Zr2TeSe (space group Imma) was studied in DFT-LDA (remark: doubtful: it includes the strain energy of another functional's geometry), where its ZrSe–ZrTe mixing energy (P4/nmm endmembers as reference) equals 35.35 meV atom⁻¹.